## monoclinic AgScHf2O6 in P2/m, no. 10, temperature: 800
PET-MAD, by classical dynamics at 300 K results
linear thermal expansion coefficient at 300 K from molecular dynamics with a universal interatomic potential: 5.6 ppm/K

## monoclinic LaPt2Sn2 in P21/m, no. 11, temperature: 1200
PET-MAD, by classical dynamics at 300 K results
linear thermal expansion coefficient at 300 K from molecular dynamics with a universal interatomic potential: 10.8 ppm/K

## orthorhombic Np3Rh3Ga8 in Imm2, no. 44, temperature: 1200
PET-OMat, by classical dynamics at 300 K results
linear thermal expansion coefficient at 300 K from molecular dynamics with a universal interatomic potential: 17.8 ppm/K

## Rb2VRh3As4 in Cmme, temperature: 1200
PET-OMat, by classical dynamics at 300 K results
linear thermal expansion coefficient at 300 K from molecular dynamics with a universal interatomic potential: 20.8 ppm/K

## monoclinic wolframite-type CuWO4, temperature: 800
PET-OMat, by classical dynamics at 300 K results
linear thermal expansion coefficient at 300 K from molecular dynamics with a universal interatomic potential: 5.7 ppm/K

## orthorhombic TaBeB2 in Pnma, no. 62, temperature: 1600
PET-MAD, by classical dynamics at 300 K results
linear thermal expansion coefficient at 300 K from molecular dynamics with a universal interatomic potential: 9.2 ppm/K

## Hf2NbB4N in P63/mmc, temperature: 1600
PET-MAD, by classical dynamics at 300 K results
linear thermal expansion coefficient at 300 K from molecular dynamics with a universal interatomic potential: 7.9 ppm/K

## orthorhombic Zr2TiSi6 in Cmcm, no. 63, temperature: 1600
PET-MAD, by classical dynamics at 300 K results
linear thermal expansion coefficient at 300 K from molecular dynamics with a universal interatomic potential: 11.0 ppm/K